Simulation summary

We ran r2SCAN on CaRhBi in F4̄3m, No. 216 and found that its net magnetic moment μ is 0.00 Bohr magnetons per atom. When LuPd₂Al in Fm3̄m, No. 225 is calculated with r2SCAN, the net magnetic moment μ is 0.00 Bohr magnetons per atom. We ran r2SCAN on ScPdIn in P6̄2m, No. 189 and found that its net magnetic moment μ is 0.00 Bohr magnetons per atom. We ran r2SCAN+rVV10 on AlNbN2 in P63/mmc and found that its net magnetic moment μ is 0.00 Bohr magnetons per atom. When Lu₂IrAu in P4/mmm, No. 123 is calculated with r2SCAN+rVV10, the net magnetic moment μ is 0.00 Bohr magnetons per atom. We ran r2SCAN+U on LiNiO₂ in C2/m, No. 12 and found that its net magnetic moment μ is 0.00 Bohr magnetons per atom. We ran r2SCAN on AgO in P2/m, No. 10 and found that its net magnetic moment μ is 0.04 Bohr magnetons per atom. We ran r2SCAN+rVV10 on Mg₅Sb₂Br₄ in C2, No. 5 and found that its net magnetic moment μ is 0.00 Bohr magnetons per atom.